Computed values

When the hexagonal Ti (0001)/rhombohedral Ba₃As₂O₈ (0001) interface is calculated with r2SCAN+rVV10 with HSE06 band edges (remark: this method failed a lab check: a barrier's change between two metals on one substrate), the electron barrier is 0.524 eV and the hole barrier is 5.75 eV. When a GdSi/SiGe (001) Schottky junction is calculated with r2SCAN with HSE06 band edges (remark: 4f levels left out), the electron barrier is 0.483 eV and the hole barrier is 0.552 eV. We ran r2SCAN+rVV10 with HSE06 band edges on P63/m Nb3Te4(10-10) on P-4m2 HgCdTe2(100) [zincblende (110)] (remark: this method failed a lab check: a barrier's change between two metals on one substrate) and found that its electron barrier is 0.271 eV and its hole barrier is 0.161 eV. We ran r2SCAN+rVV10 with HSE06 band edges on the hexagonal Ti₂AlN (0001)/trigonal Nd₂O₂Se (0001) interface (remark: this method failed a lab check: a barrier's change between two metals on one substrate; 4f levels left out) and found that its electron barrier is 0.363 eV and its hole barrier is 2.62 eV. When P6/mmm NdGa2(0001) on I-42d SiO2(110) is calculated with r2SCAN+rVV10 with HSE06 band edges (remark: this method failed a lab check: a barrier's change between two metals on one substrate; 4f levels left out), the electron barrier is 2.62 eV and the hole barrier is 5.21 eV. We ran r2SCAN+rVV10 with HSE06 band edges on the cubic Nb (100)/orthorhombic Ca₂SnO₄ (101) interface (remark: this method failed a lab check: a barrier's change between two metals on one substrate) and found that its electron barrier is 0.738 eV and its hole barrier is 3.74 eV. We ran r2SCAN+rVV10 with HSE06 band edges on the cubic ScPt₃ (100)/orthorhombic FeSi₂ (110) interface (remark: this method failed a lab check: a barrier's change between two metals on one substrate) and found that its electron barrier is 1.28 eV and its hole barrier is 0.345 eV. When Fd-3m NdMg2(110) on R-3 BaSnF6(01-12) is calculated with r2SCAN+rVV10 with HSE06 band edges (remark: this method failed a lab check: a barrier's change between two metals on one substrate; 4f levels left out), the electron barrier is 0.285 eV and the hole barrier is 7.47 eV. When Fm-3m Ag(111) on R-3c IrF3(0001) is calculated with r2SCAN+rVV10 with HSE06 band edges (remark: this method failed a lab check: a barrier's change between two metals on one substrate), the electron barrier is 1.98 eV and the hole barrier is 1.25 eV. We ran r2SCAN+rVV10 with HSE06 band edges on the tetragonal NbAs (101)/monoclinic MnPS₃ (001) interface (remark: this method failed a lab check: a barrier's change between two metals on one substrate) and found that its electron barrier is 0.554 eV and its hole barrier is 2.43 eV. We ran r2SCAN+rVV10 with HSE06 band edges on Fm-3m HoTe(100) on P4/nmm ThOSe(001) (remark: this method failed a lab check: a barrier's change between two metals on one substrate; 4f levels left out) and found that its electron barrier is -0.441 eV and its hole barrier is 1.75 eV. We ran r2SCAN+rVV10 with HSE06 band edges on Cr (110) on top of LaScO₃ (100) and found that its electron barrier is 1.46 eV. When I4/m Nb5Se4(100) on Ibam SiS2(100) is calculated with r2SCAN+rVV10 with HSE06 band edges (remark: this method failed a lab check: a barrier's change between two metals on one substrate), the electron barrier is 0.806 eV and the hole barrier is 3.07 eV. When the cubic Al (110)/monoclinic InTaO₄ (010) interface, lattice match 2 is calculated with r2SCAN+rVV10 with HSE06 band edges (remark: this method failed a lab check: a barrier's change between two metals on one substrate), the electron barrier is 0.742 eV and the hole barrier is 4.62 eV. We ran r2SCAN+rVV10 with HSE06 band edges on the cubic NdCd (111)/trigonal PtS₂ (0001) interface (remark: this method failed a lab check: a barrier's change between two metals on one substrate; 4f levels left out) and found that its electron barrier is 0.583 eV and its hole barrier is 0.617 eV. When the cubic TaN (100)/tetragonal Ba₃In₂O₆ (001) interface is calculated with r2SCAN+rVV10 with HSE06 band edges (remark: this method failed a lab check: a barrier's change between two metals on one substrate), the electron barrier is 0.0740 eV and the hole barrier is 2.04 eV.